Relaxed structures from a DFT study of Al on Si's site next to a vacancy of N in Si2N2O (Cmc21)

They can include metastable forms, forms that only their symmetry keeps from distorting, and reference structures, such as a clean host or a free molecule. Many lattices were held, and may come from another functional. Learned potentials proposed many of the starting structures, and made any amorphous part.

A supercell with the defect (1 Al, 31 N, 16 O and 31 Si atoms), relaxed in r2SCAN:
79
Lattice="8.8847 5.501 0 4.4423 -8.2515 4.8559 4.4423 2.7505 -9.7118" pbc="T T T"
Si 7.335 -0.827 -7.305
Si 6.069 1.897 -7.289
Si 11.758 1.925 -7.282
Si 10.447 4.684 -7.273
O 4.507 1.492 -7.109
O 8.875 4.368 -7.011
N 6.984 0.665 -6.504
N 10.816 0.684 -6.543
N 6.383 3.422 -6.53
N 11.369 3.431 -6.534
N 15.267 3.462 -6.548
N 10.853 6.184 -6.526
Si 5.996 -1.928 -4.867
Si 11.742 -1.911 -4.859
Si 10.435 0.811 -4.863
Si 16.219 0.838 -4.871
Si 11.731 3.573 -4.855
Si 10.457 6.342 -4.861
Si 7.297 0.799 -4.813
Si 6.037 3.572 -4.85
O 8.914 -4.392 -4.596
O 13.309 -1.552 -4.601
O 8.868 1.119 -4.577
O 13.304 3.9 -4.618
N 6.394 -3.422 -4.178
N 11.397 -3.428 -4.105
N 10.776 -0.702 -4.098
N 15.822 -0.666 -4.092
N 6.391 2.064 -4.085
N 11.354 2.057 -4.111
N 10.798 4.82 -4.11
N 6.873 -0.697 -4.023
Al 5.925 -3.819 -2.503
Si 11.745 -3.572 -2.425
Si 10.383 -0.853 -2.422
Si 16.27 -0.857 -2.429
Si 6.005 1.933 -2.414
Si 11.665 1.911 -2.422
Si 10.427 4.685 -2.437
Si 7.248 -0.866 -2.332
O 4.441 1.581 -2.159
O 8.864 4.348 -2.171
O 8.815 -1.263 -2.138
O 13.197 1.604 -2.054
N 11.354 -2.065 -1.674
N 1.94 0.683 -1.673
N 10.701 0.678 -1.688
N 6.368 3.447 -1.667
N 11.316 3.431 -1.691
N 7.083 -4.871 -1.647
N 6.94 0.693 -1.645
Si 2.916 -1.925 -0.056
Si 6.112 -1.886 -0.12
Si 7.368 -4.696 0.003
Si 11.75 -1.909 -0.006
O 4.516 -1.591 0.015
Si 1.604 0.813 0.006
Si 10.438 0.845 0.005
Si 7.317 0.868 0.028
Si 5.996 3.604 0.009
O 13.324 -1.564 0.218
O 8.923 -4.354 0.32
O 8.879 1.214 0.3
N 6.444 -3.399 0.687
N 11.404 -3.429 0.744
N 6.967 -0.662 0.749
N 11.417 2.079 0.728
N 6.946 -6.185 0.772
N 2.047 -0.679 0.762
N 10.811 -0.672 0.75
N 6.355 2.087 0.762
Si 7.313 -6.328 2.438
Si 6.037 -3.564 2.374
Si 11.744 -3.569 2.423
Si 10.458 -0.813 2.431
O 4.469 -3.922 2.604
O 8.886 -1.15 2.69
N 6.953 -4.801 3.167
N 11.399 -2.056 3.166

A supercell with the defect (1 Al, 31 N, 16 O and 31 Si atoms), relaxed in HSE06:
79
Lattice="8.8847 5.501 0 4.4423 -8.2515 4.8559 4.4423 2.7505 -9.7118" pbc="T T T"
Si 7.335 -0.823 -7.303
Si 6.077 1.899 -7.288
Si 11.757 1.931 -7.28
Si 10.449 4.687 -7.271
O 4.512 1.506 -7.127
O 8.875 4.389 -7.022
N 6.972 0.66 -6.494
N 10.829 0.683 -6.538
N 6.396 3.419 -6.526
N 11.358 3.43 -6.528
N 15.283 3.459 -6.54
N 10.868 6.179 -6.52
Si 5.998 -1.93 -4.862
Si 11.737 -1.91 -4.859
Si 10.434 0.808 -4.863
Si 16.224 0.836 -4.876
Si 11.728 3.572 -4.853
Si 10.46 6.342 -4.858
Si 7.291 0.791 -4.805
Si 6.041 3.569 -4.849
O 8.919 -4.415 -4.609
O 13.307 -1.565 -4.612
O 8.865 1.094 -4.587
O 13.304 3.875 -4.627
N 6.407 -3.423 -4.18
N 11.386 -3.422 -4.101
N 10.786 -0.697 -4.091
N 15.803 -0.655 -4.081
N 6.404 2.068 -4.078
N 11.334 2.063 -4.107
N 10.814 4.827 -4.104
N 6.854 -0.695 -4.006
Al 5.9 -3.892 -2.542
Si 11.743 -3.568 -2.424
Si 10.378 -0.851 -2.42
Si 16.275 -0.863 -2.426
Si 6.01 1.938 -2.411
Si 11.649 1.912 -2.422
Si 10.433 4.689 -2.435
Si 7.238 -0.865 -2.314
O 4.443 1.605 -2.17
O 8.867 4.368 -2.185
O 8.809 -1.25 -2.146
O 13.182 1.599 -2.073
N 11.341 -2.066 -1.669
N 1.956 0.68 -1.668
N 10.699 0.676 -1.682
N 6.381 3.448 -1.661
N 11.307 3.428 -1.686
N 7.07 -4.882 -1.643
N 6.933 0.698 -1.637
Si 2.921 -1.927 -0.056
Si 6.122 -1.877 -0.128
Si 7.364 -4.694 0.003
Si 11.748 -1.91 -0.005
O 4.522 -1.611 -0.002
Si 1.613 0.81 0.008
Si 10.438 0.846 0.009
Si 7.316 0.872 0.032
Si 5.996 3.606 0.011
O 13.325 -1.583 0.206
O 8.923 -4.373 0.303
O 8.88 1.201 0.302
N 6.459 -3.387 0.685
N 11.393 -3.425 0.747
N 11.408 2.084 0.733
N 6.933 -6.177 0.778
N 2.067 -0.675 0.767
N 6.955 -0.653 0.757
N 10.825 -0.666 0.756
N 6.367 2.097 0.768
Si 7.313 -6.322 2.439
Si 6.042 -3.556 2.37
Si 11.744 -3.567 2.421
Si 10.462 -0.809 2.433
O 4.472 -3.898 2.587
O 8.888 -1.129 2.68
N 6.942 -4.801 3.17
N 11.392 -2.059 3.167

A supercell with the defect (1 Al, 31 N, 16 O and 31 Si atoms), relaxed in PBEsol:
79
Lattice="8.8847 5.501 0 4.4423 -8.2515 4.8559 4.4423 2.7505 -9.7118" pbc="T T T"
Si 7.339 -0.832 -7.309
Si 6.063 1.89 -7.291
Si 11.761 1.917 -7.286
Si 10.442 4.679 -7.276
O 4.506 1.451 -7.096
O 8.874 4.333 -6.99
N 10.796 0.685 -6.552
N 15.248 3.466 -6.558
N 7.004 0.667 -6.51
N 6.362 3.424 -6.537
N 11.385 3.433 -6.544
N 10.836 6.19 -6.537
Si 5.988 -1.919 -4.872
Si 11.744 -1.907 -4.862
Si 10.432 0.816 -4.866
Si 16.219 0.845 -4.869
Si 6.033 3.577 -4.85
Si 11.735 3.578 -4.859
Si 10.45 6.347 -4.865
Si 7.304 0.804 -4.814
O 8.911 -4.36 -4.569
O 13.306 -1.518 -4.58
O 8.871 1.159 -4.553
O 13.302 3.943 -4.596
N 6.375 -3.42 -4.181
N 11.412 -3.431 -4.114
N 10.756 -0.707 -4.107
N 15.836 -0.67 -4.101
N 11.382 2.049 -4.12
N 6.373 2.06 -4.093
N 10.774 4.815 -4.122
N 6.889 -0.699 -4.03
Al 5.938 -3.789 -2.484
Si 11.748 -3.579 -2.427
Si 10.377 -0.859 -2.425
Si 16.274 -0.859 -2.433
Si 5.996 1.923 -2.417
Si 11.68 1.905 -2.424
Si 10.416 4.679 -2.442
Si 7.249 -0.881 -2.335
O 8.814 -1.301 -2.118
O 4.438 1.54 -2.138
O 8.86 4.309 -2.147
O 13.208 1.59 -2.014
N 7.111 -4.86 -1.657
N 11.368 -2.063 -1.682
N 1.916 0.686 -1.682
N 6.95 0.687 -1.655
N 10.69 0.679 -1.698
N 6.348 3.446 -1.675
N 11.331 3.433 -1.704
Si 2.922 -1.92 -0.063
Si 6.113 -1.887 -0.133
Si 7.376 -4.693 0.003
Si 11.753 -1.903 -0.008
O 4.52 -1.556 0.018
Si 1.597 0.817 0.005
Si 7.32 0.871 0.023
Si 10.434 0.852 0.001
Si 5.989 3.609 0.007
O 13.322 -1.526 0.237
O 8.879 1.249 0.313
O 8.925 -4.32 0.352
N 6.429 -3.402 0.677
N 11.423 -3.431 0.737
N 6.986 -0.67 0.737
N 10.793 -0.674 0.742
N 11.432 2.078 0.719
N 6.962 -6.191 0.764
N 2.036 -0.682 0.755
N 6.336 2.082 0.752
Si 7.315 -6.336 2.437
Si 6.032 -3.571 2.369
Si 11.745 -3.576 2.423
Si 10.452 -0.819 2.429
O 4.469 -3.963 2.619
O 8.885 -1.186 2.71
N 6.97 -4.799 3.158
N 11.414 -2.052 3.161

A supercell with the defect (1 Al, 31 N, 16 O and 31 Si atoms), relaxed in RPBE:
79
Lattice="8.8847 5.501 0 4.4423 -8.2515 4.8559 4.4423 2.7505 -9.7118" pbc="T T T"
Si 7.343 -0.842 -7.31
Si 6.059 1.881 -7.291
Si 11.765 1.907 -7.287
Si 10.437 4.671 -7.276
O 4.507 1.402 -7.079
O 8.874 4.282 -6.973
N 10.766 0.69 -6.563
N 11.411 3.437 -6.551
N 15.221 3.471 -6.564
N 7.032 0.671 -6.518
N 6.339 3.427 -6.545
N 10.812 6.195 -6.545
Si 5.981 -1.911 -4.869
Si 11.749 -1.896 -4.864
Si 10.423 0.824 -4.868
Si 16.224 0.857 -4.869
Si 6.028 3.587 -4.851
Si 11.74 3.585 -4.858
Si 10.444 6.356 -4.866
Si 7.309 0.813 -4.813
O 8.911 -4.304 -4.552
O 13.305 -1.465 -4.563
O 13.3 3.991 -4.572
O 8.869 1.213 -4.536
N 15.23 2.076 -4.186
N 11.44 -3.435 -4.123
N 10.726 -0.713 -4.117
N 15.861 -0.673 -4.109
N 11.408 2.041 -4.129
N 6.345 2.056 -4.101
N 10.747 4.81 -4.13
N 6.913 -0.704 -4.035
Al 5.933 -3.806 -2.482
Si 11.754 -3.588 -2.428
Si 10.368 -0.869 -2.426
Si 16.282 -0.868 -2.433
Si 5.989 1.915 -2.417
Si 11.685 1.891 -2.426
Si 10.409 4.668 -2.442
Si 7.253 -0.891 -2.331
O 8.812 -1.351 -2.103
O 4.437 1.492 -2.122
O 8.859 4.259 -2.126
O 13.205 1.529 -1.998
N 7.141 -4.854 -1.667
N 11.392 -2.058 -1.691
N 1.89 0.69 -1.692
N 6.974 0.692 -1.662
N 10.66 0.683 -1.706
N 11.356 3.435 -1.716
N 6.322 3.452 -1.683
Si 2.927 -1.913 -0.067
Si 6.113 -1.876 -0.142
Si 7.385 -4.683 -0.001
Si 11.759 -1.893 -0.008
O 4.522 -1.509 0.022
Si 1.591 0.828 0.003
Si 7.325 0.881 0.023
Si 10.426 0.861 -0.001
Si 5.981 3.619 0.008
O 13.323 -1.475 0.253
O 8.878 1.3 0.328
O 8.926 -4.266 0.365
N 6.405 -3.406 0.663
N 11.449 -3.435 0.73
N 2.013 -0.685 0.747
N 7.012 -0.672 0.729
N 10.767 -0.677 0.735
N 6.31 2.079 0.744
N 11.453 2.074 0.711
N 6.989 -6.195 0.754
Si 7.32 -6.344 2.435
Si 6.023 -3.58 2.364
Si 11.751 -3.583 2.424
Si 10.444 -0.827 2.429
O 4.467 -4.018 2.631
O 8.883 -1.239 2.726
N 6.994 -4.794 3.148
N 11.439 -2.046 3.153
